DFT-PBEsol run on IrGaGe2 (110) [Cmcm, No. 63], film thickness 3.6 Å (remark: doubtful) finished: near-Fermi-level density of states (DOS, window half-width ≈ 0.2 eV) = 0.367 states/eV per atom